Formula, Space group, Theory, Result
In4SrGe3, P4/mmm, MS-PBEl, theoretical band gap 0.00 eV
Y4Ga3BN8, P3m1, r2SCAN, crystallographic density D_x 5.008 g/cm^3; ⟨d_NN⟩ 1.981 angstrom; lattice parameter along the a axis 3.492 angstrom; lattice parameter c 21.59 angstrom; average Y-site bond length (4 nearest neighbors) 2.211 angstrom